DFT results

When IrAgKF₇ [C2/c, No. 15] is calculated with DFT-r2SCAN, the noncollinear stabilization energy relative to the most stable collinear configuration is 0.0 meV per magnetic atom, the energy lowering due to spin noncollinearity with the structure frozen is 0.0 meV per magnetic atom, the energy lowering from the most stable planar or collinear to a non-coplanar spin structure is 0.0 meV per magnetic atom, the energy lowering from the trial's own spin structure to the most stable one found, whether collinear or non-collinear is 0.0 meV per magnetic atom, the net magnetization per magnetic atom after relaxation of the spin directions is 0.00 Bohr magnetons and the magnetisation with non-collinear order allowed is 0.00 T. We ran r2SCAN+rVV10 on Ni₆MnV [P4/mmm, No. 123] and found that its noncollinear stabilization energy relative to the most stable collinear configuration is 0.0 meV per magnetic atom, its energy lowering due to spin noncollinearity with the structure frozen is 0.0 meV per magnetic atom, its energy lowering from the most stable planar or collinear to a non-coplanar spin structure is 0.0 meV per magnetic atom, its energy lowering from the trial's own spin structure to the most stable one found, whether collinear or non-collinear is 0.0 meV per magnetic atom, its net magnetization per magnetic atom after relaxation of the spin directions is 5.17 Bohr magnetons and its magnetisation with non-collinear order allowed is 0.69 T.